Calculated properties

compound  case  method  remark  result
hydroxylated α-Al2O3(1-102), with 4.1 terminal OH and 4.1 bridging OH per nm², after adsorbing 1.6 HF per nm²  1.22 nm² cell  r2SCAN+rVV10  the starting surface has a lower form  mean Bader charge of added H bonded to 1 O 0.66 e; mean H-O bond distance for added H coordinated to 1 O 1.006 Å
restructured, hydroxylated tetragonal-phase SrTiO3(001) slab, SrO-terminated, with OH bridging pairs of Sr and lattice OH, 3.3 OH per square nanometre swapped for Br  1.21 nm² cell  r2SCAN+rVV10  -  mean Bader charge of added Br bonded to 2 Sr -0.76 e; mean Br-Sr bond distance for added Br coordinated to 2 Sr 3.073 Å
fluorinated anatase TiO2(001) with 4.7 terminal F per nm², after adsorption of 1.6 HF per nm²  1.28 nm² cell  r2SCAN+rVV10  a rebuilt layer, which a real surface needn't reach  mean Bader charge of added H bonded to 1 O 0.65 e; mean H-O bond distance for added H coordinated to 1 O 0.971 Å
Ta(110) + 13.0 Cl/nm² (adsorbed on the bare surface)  0.92 nm² cell  r2SCAN+rVV10  -  mean Bader charge of added Cl bonded to 3 Ta -0.64 e; mean Cl-Ta bond distance for added Cl coordinated to 3 Ta 2.513 Å
Si(111)-(2×2) with adatoms and rest atoms, originally bare, with an adsorbed HF density of 0.7 nm⁻²  1.53 nm² cell  r2SCAN+rVV10  a rebuilt layer, which a real surface needn't reach  mean Bader charge of added H bonded to 1 Si -0.66 e; mean H-Si bond distance for added H coordinated to 1 Si 1.494 Å
initially adsorbate-free CoSi2(111) with an outermost Si-Co-Si trilayer, bearing 0.9 adsorbed I atoms per nm²  1.10 nm² cell  r2SCAN+rVV10  -  mean Bader partial charge of newly added iodine bonded to 1 cobalt and 1 silicon -0.29 e; mean iodine–cobalt bond length for newly added iodine bonded to 1 cobalt and 1 silicon 2.644 Å; mean length of the I–Si bonds of added I bonded to 1 Co and 1 Si 2.638 Å
amorphous Si2N2O with 1.7 NH2, 3.4 OH and 3.4 NH per nm², after adsorbing 0.8 HF per nm²  1.18 nm² cell  r2SCAN+rVV10  a rebuilt layer, which a real surface needn't reach; one patch of a glass that a learned potential made; the starting surface has a lower form  mean Bader charge of added F bonded to 1 Si -0.88 e; mean F-Si bond distance for added F coordinated to 1 Si 1.600 Å
α-quartz SiO2 (0001) carrying 9.7 F/nm² and an adsorbed HF coverage of 1.4 per nm²  1.44 nm² cell  r2SCAN+rVV10  a rebuilt layer, which a real surface needn't reach  mean Bader charge of added F bonded to 1 Si -0.86 e; mean F-Si bond distance for added F coordinated to 1 Si 1.569 Å
GaN(10-10) terminated by one OH per top Ga and one H per top N, loaded with 4.1 HCl/nm²  0.99 nm² cell  r2SCAN+rVV10  a rebuilt layer, which a real surface needn't reach  mean Bader charge of added Cl bonded to 1 Ga -0.63 e; mean Cl-Ga bond distance for added Cl coordinated to 1 Ga 2.187 Å
Al(100) + 9.4 Br/nm² (adsorbed on the bare surface)  1.27 nm² cell  r2SCAN+rVV10  a rebuilt layer, which a real surface needn't reach  mean Bader charge of added Br bonded to 1 Al -0.78 e; mean Br-Al bond distance for added Br coordinated to 1 Al 2.256 Å